First-principles data

Task: estimate the DFT-PBEsol result for TaGeSi (Fdd2, No. 43).
Answer: E_f -0.38 eV per atom

Q: What does DFT-PBEsol give for Th2Ga (I4/mcm, No. 140)?
A: The E_f is -0.38 eV per atom.